Computed values

GGA-PBEsol run on Al₂Cu₄Ni in Cm, monoclinic finished: volume = 11.9 Å³/atom